Simulation summary

[vdW-DF-cx] ordered W0.5Mo0.5S2, two-dimensional crystal: formation energy per atom = -1.0 eV/atom
[PBE+D3(BJ)] hexagonal WSSe (P-6m2, No. 187), biaxially strained by +4.5% in the (0001) plane: lattice constant a = 3.357 Å, c = 24.54 Å, ρ_calc = 8.175 g/cc, average distance from each atom to its closest neighbor = 2.493 Å, shortest W–neighbor distance in the first coordination shell = 2.446 Å, largest W–ligand distance in the first coordination shell = 2.557 Å
[PBE] hexagonal intermetallic Ni7Al2Ga2 (P-6m2, No. 187), with the lattice vectors of Ni7Al2Si2: density of states N(E) averaged over approximately E_F ± 0.4 eV = 0.584 states/eV per atom
[PBE] GeSi2O6 (C2), -1% biaxial strain in the (001) plane: lattice constant a = 8.719 Å, b lattice parameter = 4.955 Å, c = 5.596 Å, ρ_calc = 3.088 g/cc, average distance from each atom to its closest neighbor = 1.644 Å, shortest Ge–neighbor distance in the first coordination shell = 1.751 Å